Calculated properties

amorphous Al2O3 on amorphous InGaZnO4, added Sn atom (bonded to 6 O at 1.98 to 2.21 Å; 2.7 Å into the amorphous InGaZnO4 from the interface) at Sn on Ga's site with added H (charge +2; 2.0 Å into the amorphous InGaZnO4 from the interface) in a stack | HSE06 ΔSCF (remark: atoms' shifts narrowly missed their lab check; one small model of the interface; includes a wider rearrangement of the stack) | XPS binding energy of Sn 3d5/2 from the valence-band edge of amorphous InGaZnO4, with single-line calibration to experiment: 484.55 eV
osmium monosilicide (Pm-3m, no. 221), unsupported nanowire of diameter 0.97 nm with its axis along [110], made, 24 atoms/cell, cell formula Os12Si12 | PBEsol + non-self-consistent spin-orbit coupling on rescaled r2SCAN geometries | density of states at the Fermi level: 0.503 states/(eV atom)
gaseous Ru(allyl)I(CO)2, name: (allyl)dicarbonyliodoruthenium | G0W0@ωB97X-D3(BJ)//ωB97X-D3(BJ) (remark: not checked against measurements) | ionisation energy of occupied level 7, counted from the highest, degenerate levels grouped: 12.3 eV | ionisation energy of occupied level 8, counted from the highest, degenerate levels grouped: 14.2 eV | ionisation energy of occupied level 9, counted from the highest, degenerate levels grouped: 15.5 eV | ionisation energy of occupied level 10, counted from the highest, degenerate levels grouped: 16.0 eV | ionisation energy of occupied level 11, counted from the highest, degenerate levels grouped: 16.2 eV | ionisation energy of occupied level 12, counted from the highest, degenerate levels grouped: 16.6 eV
an SnS-type monolayer of Ge2SSe (Ge and S above, Ge and Se below), uniform polarization reversal at fixed lattice, at the transition state | r2SCAN+rVV10 (remark: not checked against measurements) | shortest Ge–S bond length for 5-coordinate Ge: 2.35 Å | longest Ge-S distance for 5-coordinate Ge: 3.31 Å | shortest Ge–Se bond length for 5-coordinate Ge: 2.46 Å | longest Ge-Se distance for 5-coordinate Ge: 3.34 Å
rhombohedral aluminium fluoride, Re incorporated on the Al sublattice (ReAl) | HSE06 (remark: this charge state isn't settled) | Re–F nearest-neighbour bond length for charge +3: 1.80 Å | displacement of Re from the lattice site in charge state +3: 0.00 Å | Re–F nearest-neighbour bond length for charge +2: 1.87 Å | displacement of Re from the lattice site in charge state +2: 0.01 Å | Re–F nearest-neighbour bond length for charge +1: 1.93 Å | displacement of Re from the lattice site in charge state +1: 0.00 Å
transition state for the gas-phase ligand-exchange reaction RhF6 + Zn(C2H5)2 → Rh(C2H5)F5 + Zn(C2H5)F, quartet path, step 2 of 2 | ωB97X-D3(BJ) | rhodium–fluorine distance for the bond that the reaction cleaves: 4.63 Å | Rh-F Mayer bond order (bond broken by the reaction): 0.00 | zinc–carbon distance for the bond that the reaction cleaves: 2.99 Å | Zn-C Mayer bond order (bond broken by the reaction): 0.11 | d(Rh–C) for the bond formed by the reaction: 2.95 Å | Mayer bond order of the Rh–C bond formed in the reaction: 0.12
Sn substituting for W at the (112)[1-10] symmetric tilt grain boundary in C11b WSi2, one solute atom per 0.82 nm² | PBEsol (remark: not checked against measurements) | solute-induced change in the work of separation per solute atom in the Rice-Wang model, solute staying where cleavage leaves it (negative = embrittling): -3.18 eV
amorphous Al2O3 surface with 7.2 OH groups per nm², those unreacted O-H bonds that were held in place (3 per cell) around the step O-H* + HfCl4 → O-HfCl3* + HCl, 1.1 nm² supercell | finite-field PBEsol (remark: not checked against measurements; one small patch, and a learned potential made the glass; other bonds also changed, which the equation doesn't show; each bond is taken as a local mode) | summed IR stretch intensity (before the step, E ⊥ surface): 88 km/mol
4H-SiC (P63mc), Si on C's site next to interstitial O, in its lowest form at each charge | HSE06 (remark: not checked against measurements) | formation energy relative to the unstrained crystal at -1.5% hydrostatic volume strain, defect charge 0: 494 meV | formation energy relative to the unstrained crystal at +1.5% hydrostatic volume strain, defect charge 0: -484 meV | formation enthalpy change of the defect in charge state 0 with -2% equibiaxial strain in the (001) plane: 1279 meV | formation energy at -1% strain under [100] uniaxial stress relative to the unstrained crystal, charge state 0, energetically most favourable orientation: 171 meV | formation energy at +1% strain under [100] uniaxial stress relative to the unstrained crystal, charge state 0, energetically most favourable orientation: -318 meV
amorphous indium tungsten oxide (In:W = 5:1 in atomic ratio) with interstitial hydrogen, 165-atom model no. 1, E_F = E_CBM, chemical potential from ½H2 | HISS (remark: a learned potential made the glass; not checked against measurements; includes a lasting rearrangement of the glass) | defect formation energy at the lowest-energy site (q = -1, OH beside two trapped electrons): -0.77 eV
In-Ga-Zn oxide (amorphous, 5:1:3 metal atomic ratio), In atom (bonded to 6 O; 2.07 Å from the defect) at an O vacancy (charge +2; the missing O was bonded to 2 In and 2 Zn; nearest metals In at 2.1 Å, Zn at 2.4 Å, In at 2.6 Å, Zn at 2.8 Å and Zn at 2.8 Å) | LAK on r2SCAN geometries (remark: such values missed their lab check, which had only other elements; a learned potential made the glass; includes a lasting rearrangement of the glass) | ¹¹⁵In NQCC (C_Q): -264 MHz
MoO2Cl2/F-covered AlN(0001), 3 F per 4 top Al, molecularly adsorbed at 1.00 per nm² | rev-vdW-DF2//r2SCAN+rVV10 (remark: not checked against measurements; the slab has an unscreened polarization field; a bond of the surface opens) | adsorbate binding energy E_b (more negative = stronger binding): -2.59 eV
BaF2 (Fm-3m), fluorite-type structure, in tension along [100], other stresses relaxed | PBEsol (remark: past the first instability in r2SCAN) | true tensile stress at 47.5% strain: 29.3 GPa | true tensile stress at 50% strain: 29.4 GPa | true tensile stress at 52.5% strain: 29.4 GPa | true tensile stress at 55% strain: 29.1 GPa | true tensile stress at 57.5% strain: 28.7 GPa
ruthenium monosilicide (Pm-3m, no. 221), Y incorporated on the Si sublattice (YSi), chemical-potential range limited by precipitation of the pure elements or by vacancies forming spontaneously, without other compounds as competing phases | PBEsol on r2SCAN geometries (remark: not checked against measurements) | solution energy of Y under Ru-rich conditions, relative to bulk Y: 0.18 eV | solution energy of Y under Si-rich conditions, relative to bulk Y: 1.10 eV
one HF molecule on free-standing single-layer 1H-MoS2 with two S atoms removed, one from each face, from the closest possible pair of sites, chemisorbed, molecule dissociated | r2SCAN+rVV10 (remark: one such state, which may not be the lowest) | center-of-mass height h_COM measured from the sheet midplane: 1.20 Å | COM-to-defect-center distance projected onto the sheet plane: 0.00 Å | Bader charge of the molecule's atoms together: -1.11 e | shortest F(molecule)–Mo(sheet) distance: 2.20 Å | shortest H(molecule)–Mo(sheet) distance: 2.01 Å | F-H distance between the molecule's formerly bonded atoms: 2.243 Å
OH-terminated m-HfO2(001) (7.6 bridging OH nm⁻²), surface Hf atom (bonded to 6 O, and to O of the adsorbate; 1.1 Å below the adsorbate-free surface's top heavy atom) beside reacted HCOOH (split into CHO2 (on Hf) and H (on O)), at a coverage of 0.95/nm² | r2SCAN ΔSCF on r2SCAN+rVV10 geometries (remark: its lab check passed, but had no case like this; its calibration, in a metal, may not carry over; other products may be lower; less sure for a transition metal in a compound) | Hf 4f7/2 binding energy (referenced to the vacuum level of the adsorbate-free surface, calibrated to one measured line): 21.81 eV
ordered Hf0.5Zr0.5O2 (Pc, no. 7), Ta–C complex (TaHf–CO), polar orthorhombic phase, Hf and Zr in alternate (001) planes, charge 0, spin 1/2, on the O site with 2 Hf and 1 Zr at a mean 2.11 Å, about C1 symmetry, nucleus: C with 1 Ta at 1.97 Å, 1 Hf at 2.23 Å and 1 Zr at 2.26 Å, part of the defect and with the most spin | PBEsol on HSE06 geometries (remark: this charge is never the stable one) | isotropic HFCC for ¹³C: 31.3 MHz | dipolar part of the ¹³C hyperfine interaction, (A∥ − A_iso)/2: 48.4 MHz | N↑ − N↓ in the atom's Voronoi cell: 0.609 electrons
In-Ga-Zn oxide (amorphous, 2:3:1 metal atomic ratio), Ga atom (bonded to 4 O; 3.62 Å from the defect) at an O vacancy holding one H (charge +1; as H on metal; the missing O was bonded to 3 In and 1 Ga; nearest metals In at 2.3 Å, In at 2.4 Å, Ga at 2.4 Å, In at 2.5 Å and Ga at 2.8 Å) | r2SCAN (remark: not checked against measurements; a learned potential made the glass; without the cell's charged background, about 0.2 eV higher per unit of positive charge; with the core hole its sign may differ) | initial-state gallium 1s core-electron binding energy minus its mean value in the film without defects: 0.52 eV | ΔE_B(Ga 1s, initial state) with respect to the same site in the defect-free cell: 0.13 eV
the reaction Mo(CO)6(g) + 4 Si2Cl6(g) → MoSi2(s) + 6 SiCl4(g) + 6 CO(g) | ωB97M(2) with measured sublimation enthalpies and rev-vdW-DF2's formation energy of the solid (remark: the same calculation in ωB97M-V missed its lab check) | enthalpy of reaction at 298 K: 0.72 eV
heavily sulfur-doped 3C-SiC (F-43m) with 1.56% silicon-site substitution (7.6×10²⁰ cm⁻³), periodic impurity array (q = 0), undoped r2SCAN latt. params., site sym. -43m, w/o SOC | HSE06 on r2SCAN geometries (remark: this method missed its lab check; another form is close in energy, and other methods may prefer it) | calculated bandgap shift upon doping, measured between the host-like band edges: -0.097 eV
hexagonal gallium nitride, P–Ca complex (PN–CaGa), spin magnetic moments of 1 and 0 μB in charge states 0 and -1, respectively | r2SCAN + one-dimensional multiphonon theory with HSE06 coupling (remark: the pair isn't bound at some charges; from an extrapolated curve; other routes probably dominate; such values missed their lab check badly, and real capture can be far faster) | direct multiphonon-emission cross section for valence-band hole capture at 300 K, q = -1: 2.7e-16 cm²
CCHCHCC adsorbed on Ir(100) | r2SCAN+rVV10//rev-vdW-DF2 (remark: the same calculation in rev-vdW-DF2 missed its lab check) | formation energy relative to CH4(g) and H2(g): 5.33 eV
Pd2Si (P-62m), dissolved Sb, rich limits set by the pure elements or spontaneous vacancies, ignoring other compounds | r2SCAN (remark: this method missed its lab check; this route is in doubt) | Q (V_Pd mechanism, equilibrium, Pd-rich, from the most stable site): 5.72 eV | equilibrium activation energy Q for diffusion via Pd vacancies in the Si-rich limit, measured from its lowest-energy site: 1.56 eV
α-quartz SiO2(10-10) with 7.6 vicinal silanols per nm², after replacing 7.6 OH per nm² by Cl, removal of one surface atom as SiCl4(g), 1.31 nm² cell | rev-vdW-DF2//r2SCAN+rVV10 (remark: not checked against measurements; an upper bound) | ΔE_rem (minimum over sites found, any ligands supplied by the surface): 3.72 eV